DFT results

Formula	Space group	Case	Theory	Remark	Electron band mass [m₀]
NaAgTa2N4	No. 1	-	PBEsol	doubtful: it relaxed to a cell whose proportions differ from the given one's by over 8%	0.54
V4Co5Sb5	No. 82	+1% equibiaxial strain in (100)	PBEsol	doubtful	1.07
Au3TaS3Te	R3m	-	TASK	-	0.26
Ba2BiTaO6	C2/m	-4.5% uniaxial strain along [010]	HSE06	-	0.49
CH4N2Se	P21212	-	TASK	-	1.67
cubic Hf3N4	-	-2.4% [111] uniaxial strain	HSE06	-	0.39
Al2SeS	No. 187	-	r2SCAN+D3(BJ)	-	0.51
LiTiRhPb	F-43m	-	rVV10	doubtful	1.06
C4H2N10O7	No. 7	external pressure of 3 GPa	SOGGA11	doubtful	6.37
CaGe2S3	No. 139	fixed CaSn2S3 cell	r2SCAN	-	0.21
MoSbF6	No. 148	-	MGGAC	-	0.82
Rb2TlCl5	No. 107	-	r2SCAN	-	0.63
YAgSe2	No. 12	-3% equibiaxial strain in (100)	r2SCAN	-	0.66
SrMg3SiN4	No. 8	-	r2SCAN	-	0.33
CsAuSe2	P4/mbm	at 1 GPa	PBEsol	-	0.50
CaCN2	P63/mmc	-	PBEsol	-	0.60
Sb4N6S	No. 58	-	PBEsol	-	0.30
BaMg2P2O8	P-3	-2% biaxial strain in the (0001) plane	PBEsol	-	0.50
CaC4O4	No. 141	+1.6% [100] uniaxial strain	PBEsol	-	2.23
C4H9N5	No. 15	-1.5% equibiaxial strain in (001)	r2SCAN	-	3.96
CsK3S2	P-4m2	on the lattice of CsRb3S2	PBEsol	-	0.35
C16H11IO	P1	-	HSE06+D3(BJ)	doubtful	4.74
monoclinic benzene (C6H6)	No. 14	-	LMBJ	-	1.89
Sn4H8N2S2	No. 15	+2% equibiaxial strain in (001)	r2SCAN+rVV10	-	0.67